When KHgH3 (Pm-3m) is calculated with r2SCAN, the density is 5.960 g/cc, the average nearest-neighbor distance is 2.206 Å, the a is 4.074 Å and the H-site bond length averaged over the 2 nearest neighbours is 2.037 Å.
We ran PBEsol on orthorhombic FeNi5 (Cmmm) and found that its density is 9.192 g/cc, its average nearest-neighbor distance is 2.444 Å, its a is 3.479 Å, its cell parameter along the b axis is 10.39 Å, its cell parameter along the c axis is 3.490 Å and its Fe-site bond length averaged over the 12 nearest neighbours is 2.455 Å.
We ran r2SCAN on monoclinic Cr3Ta2W6 (C2/m) and found that its density is 16.14 g/cc, its average nearest-neighbor distance is 2.652 Å, its a is 28.11 Å, its cell parameter along the b axis is 4.363 Å, its cell parameter along the c axis is 2.727 Å and its β (conventional cell) is 94.07 deg.
We ran PBEsol on tetragonal Ge2Mn2Np (I4/mmm) (remark: not the ground state) and found that its density is 10.28 g/cc, its average nearest-neighbor distance is 2.511 Å, its a is 3.849 Å, its cell parameter along the c axis is 10.73 Å and its Mn-site bond length averaged over the 4 nearest neighbours is 2.387 Å.
When rhombohedral Co2In3Ni2 (R3m) is calculated with PBEsol, the density is 8.899 g/cc, the average nearest-neighbor distance is 2.543 Å, the a is 2.949 Å, the cell parameter along the c axis is 43.09 Å and the In-site bond length averaged over the 12 nearest neighbours is 2.909 Å.
When Ti3VMo4Pd4 (Pmm2) is calculated with r2SCAN, the density is 9.112 g/cc and the average nearest-neighbor distance is 2.623 Å.
We ran r2SCAN on In5GaAs6 (P3m1) and found that its density is 5.489 g/cc, its average nearest-neighbor distance is 2.595 Å, its a is 4.259 Å, its cell parameter along the c axis is 21.06 Å and its As-site bond length averaged over the 4 nearest neighbours is 2.617 Å.
When tetragonal C2Co4RhRuSc2 (I4/mmm) is calculated with r2SCAN, the density is 7.628 g/cc, the average nearest-neighbor distance is 2.108 Å, the a is 5.458 Å, the cell parameter along the c axis is 8.091 Å and the Rh-site bond length averaged over the 2 nearest neighbours is 2.035 Å.
When tetragonal InMn2Ti (P4/mmm) is calculated with PBEsol (remark: doubtful), the density is 7.891 g/cc, the average nearest-neighbor distance is 2.658 Å, the a is 4.173 Å, the cell parameter along the c axis is 3.293 Å and the In-site bond length averaged over the 8 nearest neighbours is 2.658 Å.
When trigonal AuIn9Ni5 (P31m) is calculated with r2SCAN, the density is 9.206 g/cc, the average nearest-neighbor distance is 2.648 Å, the a is 7.672 Å, the cell parameter along the c axis is 5.392 Å and the Au-site bond length averaged over the 11 nearest neighbours is 2.860 Å.
When Co4Pd4Ni (I4/mmm) is calculated with PBEsol, the density is 10.65 g/cc, the average nearest-neighbor distance is 2.496 Å, the a is 7.889 Å, the cell parameter along the c axis is 3.608 Å and the Co-site bond length averaged over the 12 nearest neighbours is 2.575 Å.
We ran PBEsol on tetragonal Ba3In2Se6 (I4/mmm) and found that its density is 5.382 g/cc, its average nearest-neighbor distance is 2.770 Å, its a is 5.120 Å, its cell parameter along the c axis is 26.25 Å and its In-site bond length averaged over the 5 nearest neighbours is 2.648 Å.
We ran PBEsol on cubic Fe2V (Fd-3m) (remark: doubtful) and found that its density is 8.024 g/cc, its average nearest-neighbor distance is 2.414 Å, its a is 6.457 Å and its Fe-site bond length averaged over the 6 nearest neighbours is 2.283 Å.
When tetragonal OTi2Zr2 (P4/mmm) is calculated with r2SCAN, the density is 5.853 g/cc, the average nearest-neighbor distance is 2.330 Å, the a is 4.520 Å, the cell parameter along the c axis is 4.084 Å and the average first-shell bond length around the Ti site is 2.946 Å.
We ran r2SCAN on AlB2-type B2Nb and found that its density is 6.871 g/cc, its average nearest-neighbor distance is 2.008 Å, its a is 3.103 Å, its cell parameter along the c axis is 3.320 Å and its Nb-site bond length averaged over the 12 nearest neighbours is 2.442 Å. Measurements on it find a density of 6.97 g/cm³ (hexagonal) and a = 3.085, c = 3.311 Å (C32, B-rich).
When MoIr3Si5 (P3m1) is calculated with r2SCAN, the density is 9.547 g/cc, the average nearest-neighbor distance is 2.452 Å, the a is 4.017 Å, the cell parameter along the c axis is 10.12 Å and the Ir-site bond length averaged over the 8 nearest neighbours is 2.484 Å.